the aqueous cleavage of the In-P bond of In(OH)2(H2O)-PH2 (a cluster model of InP) by HF, 2 further explicit waters, etchant at 1 mol/L, a path on which the metal first binds the new group by LC-ωPBE-D3(BJ)/SMD//B3LYP-D4 (remark: this method missed its lab check; the metal has fewer neighbors than in many solids, so may react far more easily than its film; the metal may hold too few waters; ωB97M-V's barriers on metals are below measured ones) -> ΔG‡ at 25 °C (maximum rise in G from the reactants or any prior on- or off-path minimum) 80.0 kJ mol⁻¹, log10 k (Eyring, per bond, k in s⁻¹, 25 °C, 1 M etchant) -1.2
water-induced Ge–N bond breaking at an oxidized germanium nitride surface under aqueous conditions (cluster model: GeF3-NH2), associative pathway in pure water, 3 extra explicit H2O by ωB97M-V/SMD//B3LYP-D4 (remark: this method missed its lab check) -> overall free-energy barrier ΔG‡ (25 °C, largest climb from the reactants or any earlier minimum) 79.6 kJ mol⁻¹, log10 of the reaction rate per bond in 1/s from the Eyring equation for pure water at 25 °C -1.2
the aqueous cleavage of the Al-Sb bond of AlCl2(H2O)-SbH2 (a cluster model of AlSb) by HBr, 3 further explicit waters, etchant at 1 mol/L, its parts already together, direct path with no adduct by LC-ωPBE-D3(BJ)/SMD//B3LYP-D4 (remark: this method missed its lab check; the metal has fewer neighbors than in many solids, so may react far more easily than its film; the metal may hold too few waters; ωB97M-V's barriers on metals are below measured ones) -> overall free-energy barrier ΔG‡ (25 °C, largest climb from the reactants or any earlier minimum) 47.6 kJ mol⁻¹, log10(k_Eyring/s⁻¹) per bond at 25 °C with 1 mol/L pre-associated etchant 4.5
aqueous cleavage of the Ti-N bond of Ti(OH)3-NHTi(OH)3 (a cluster model of the oxidised surface of a nitride of Ti) by two HF, route starting with metal binding of the new group, in 1 M pre-associated etchant with 3 extra explicit solvent waters by PBE0-D3(BJ)/SMD//B3LYP-D4 (remark: this method missed its lab check; the metal has fewer neighbors than in many solids, so may react far more easily than its film; the metal may hold too few waters; ωB97M-V's barriers on metals are below measured ones; forms with a further bridge, which can be much lower, were left out) -> overall free-energy barrier ΔG‡ (25 °C, largest climb from the reactants or any earlier minimum) 33.8 kJ mol⁻¹, log10(k_Eyring/s⁻¹) per bond at 25 °C with 1 mol/L pre-associated etchant 6.9
Si-Si bond oxidation by H2SO5 in water (silicon cluster model Si(SiH3)2F-SiH3), +3 explicit H2O, [preassociated etchant] = 1 M, stepwise oxidation by LC-ωPBE-D3(BJ)/SMD//B3LYP-D4 (remark: this method missed its lab check) -> overall free-energy barrier ΔG‡ (25 °C, largest climb from the reactants or any earlier minimum) 117.8 kJ mol⁻¹, log10(k_Eyring/s⁻¹) per bond at 25 °C with 1 mol/L pre-associated etchant -7.8
aqueous cleavage of the Ti-N bond of Ti(OOH)(OH)2-NHTi(OH)3 (a cluster model of titanium nitride in peroxide) by HF with H3O⁺, route starting with metal binding of the new group, in 1 M pre-associated etchant with 3 extra explicit solvent waters by ωB97M-V/C-PCM//B3LYP-D4 (remark: this method missed its lab check; the metal has fewer neighbors than in many solids, so may react far more easily than its film; the metal may hold too few waters; ωB97M-V's barriers on metals are below measured ones; forms with a further bridge, which can be much lower, were left out) -> overall free-energy barrier ΔG‡ (25 °C, largest climb from the reactants or any earlier minimum) 32.7 kJ mol⁻¹, log10(k_Eyring/s⁻¹) per bond at 25 °C with 1 mol/L pre-associated etchant 7.1
Si-Si bond cleavage in Si(SiH3)(OH)2-SiH3 (a cluster model of silicon) by F⁻ in aqueous solution, 6 added explicit waters, c(etchant) = 1 mol/L, along the associative path by LC-ωPBE-D3(BJ)/SMD//B3LYP-D4 (remark: this method missed its lab check) -> overall free-energy barrier ΔG‡ (25 °C, largest climb from the reactants or any earlier minimum) 55.7 kJ mol⁻¹, log10 k (Eyring, per bond, k in s⁻¹, 25 °C, 1 M etchant) 3.0
Si-Si bond oxidation by H2SO5 in water (silicon cluster model SiH2(OH)-SiH3), +3 explicit H2O, [preassociated etchant] = 1 M, stepwise oxidation by ωB97M-V/SMD//B3LYP-D4 (remark: this method missed its lab check) -> overall free-energy barrier ΔG‡ (25 °C, largest climb from the reactants or any earlier minimum) 86.8 kJ mol⁻¹, log10(k_Eyring/s⁻¹) per bond at 25 °C with 1 mol/L pre-associated etchant -2.4
aqueous Si–Ge oxidation reaction between H2O2 and the SiH2(GeH3)–GeH3 molecular cluster model of SiGe, etchant conc. 1 M, 2 added explicit waters, alternate to the lowest path located, single-step oxidation mechanism by PBE0-D3(BJ)/SMD//B3LYP-D4 (remark: this method missed its lab check; ωB97M-V's barriers for Ge and SiGe are far above those from measured etch rates) -> overall free-energy barrier ΔG‡ (25 °C, largest climb from the reactants or any earlier minimum) 124.4 kJ mol⁻¹
the aqueous cleavage of the In-N bond of InCl2(H2O)-NHIn(OH)2(H2O) (a cluster model of InN) by acid hydrolysis with H3O⁺, 3 further explicit waters, etchant at 1 mol/L, hydrolysis by ωB97M-V/SMD//B3LYP-D4 (remark: this method missed its lab check; the metal has fewer neighbors than in many solids, so may react far more easily than its film; the metal may hold too few waters; ωB97M-V's barriers on metals are below measured ones; forms with a further bridge, which can be much lower, were left out) -> overall free-energy barrier ΔG‡ (25 °C, largest climb from the reactants or any earlier minimum) 69.6 kJ mol⁻¹, log10 k (Eyring, per bond, k in s⁻¹, 25 °C, 1 M etchant) 0.6
aqueous cleavage of the Si-O bond of Si-OH at a bridgehead of the cage Si(OSiH2O)3SiH (a cluster model of SiO2) by water (helped by H3PO4), 3 added explicit waters, c(etchant) = 1 mol/L, along the associative path by LC-ωPBE-D3(BJ)/SMD//B3LYP-D4 (remark: this method missed its lab check) -> overall free-energy barrier ΔG‡ (25 °C, largest climb from the reactants or any earlier minimum) 72.9 kJ mol⁻¹, log10 k (Eyring, per bond, k in s⁻¹, 25 °C, 1 M etchant) 0.0
splitting of Ge(OH)3-SiH3 (model cluster for SiGe) at its Ge–Si bond by the HF2⁻ anion together with the NH4⁺ cation in aqueous medium, reactants plus 3 explicit H2O, preformed etchant complex conc. 1 M, associative mechanism, alt. to lowest path found by ωB97M-V/SMD//B3LYP-D4 (remark: this method missed its lab check; ωB97M-V's barriers for Ge and SiGe are far above those from measured etch rates) -> overall free-energy barrier ΔG‡ (25 °C, largest climb from the reactants or any earlier minimum) 166.4 kJ mol⁻¹
Sn-O bond breaking by H3PO4(aq) in SnO2 modeled as a SnF3-OSn(OH)3 cluster, extra explicit H2O: 3, etchant: 1 mol/L, path: alternative to lowest found, mechanism: metal binds incoming group first by r²SCAN-D4/SMD//B3LYP-D4 (remark: this method missed its lab check; rough, as a constrained structure stands in for a saddle; the metal has fewer neighbors than in many solids, so may react far more easily than its film; the metal may hold too few waters; ωB97M-V's barriers on metals are below measured ones; forms with a further bridge, which can be much lower, were left out) -> overall free-energy barrier ΔG‡ (25 °C, largest climb from the reactants or any earlier minimum) 70.5 kJ mol⁻¹
Cd-S bond breaking by HF(aq) in CdS modeled as a Cd(OH)(H2O)2-SH cluster, 3 additional explicit waters, etchant concentration 1 mol/L, direct mechanism with no adduct formation, alternative to the lowest-energy path located by r²SCAN-D4/SMD//B3LYP-D4 (remark: this method missed its lab check; the metal has fewer neighbors than in many solids, so may react far more easily than its film; the metal may hold too few waters; ωB97M-V's barriers on metals are below measured ones) -> overall free-energy barrier ΔG‡ (25 °C, largest climb from the reactants or any earlier minimum) 65.1 kJ mol⁻¹
H3O⁺-mediated Sn–O bond hydrolysis in Sn(OH)3–OSn(OH)3 (SnO2 cluster model) in aqueous solution, extra explicit H2O: 6, etchant: 1 mol/L, reaction type: hydrolysis by ωB97M-V/C-PCM//B3LYP-D4 (remark: this method missed its lab check; the metal has fewer neighbors than in many solids, so may react far more easily than its film; the metal may hold too few waters; ωB97M-V's barriers on metals are below measured ones; forms with a further bridge, which can be much lower, were left out) -> overall free-energy barrier ΔG‡ (25 °C, largest climb from the reactants or any earlier minimum) 75.5 kJ mol⁻¹, log10 k (Eyring, per bond, k in s⁻¹, 25 °C, 1 M etchant) -0.4
HF2⁻-mediated Si–O bond scission in the SiO2 model cluster SiF3-OSiH3 in water, microsolvated by 4 additional waters, etchant at 1 mol L⁻¹, second alternative to the lowest-energy path found, associative mechanism by r²SCAN-D4/SMD//B3LYP-D4 (remark: this method missed its lab check; rough, as a constrained structure stands in for a saddle) -> overall free-energy barrier ΔG‡ (25 °C, largest climb from the reactants or any earlier minimum) 31.0 kJ mol⁻¹